DFT results

| Compound | Space group | Case | Method | Remark | Result |
|---|---|---|---|---|---|
| Cd$_3$B$_2$Sn$_3$C$_2$ | P$\bar{6}$m2, hexagonal | +1.6% biaxial strain in (0001), no Poisson relaxation | DFT-LDA | doubtful | mean density of states in a window of roughly ±0.2 eV centred on E$_F$ 0.245 states/eV per atom |
| BaSrBiCl | P4/mmm | - | BLYP | without LO-TO splitting | ω$_{max}$(Γ) 102 cm^-1 |